Calculated properties

CoZnAsBr (space group R3m), +2.4% biaxial strain in the (0001) plane, other dimensions held by PBE -> density of states within about 0.2 eV of the Fermi level 0.417 states/eV per atom, mean Fermi velocity 3.601 10⁵ m/s
ordered Mg<sub>0.25</sub>Zn<sub>0.75</sub>S (space group Pm) by PBEsol -> formation energy -0.95 eV per atom
In<sub>2</sub>GaSbAs<sub>2</sub> (space group Cm) by PET-OMat-S (machine-learned potential) (remark: without LO-TO splitting) -> highest zone-center phonon 229 cm⁻¹
ordered Cd<sub>0.5</sub>Mg<sub>0.5</sub>Te (space group P3m1), +1.6% biaxial strain in the (0001) plane, other dimensions held by PBE+D3(BJ) -> hole mass (harmonic mean over directions) 0.368 m_e, energy relative to the unstrained cell 4.252 meV/atom, mean in-plane stress, positive in tension 1.341 GPa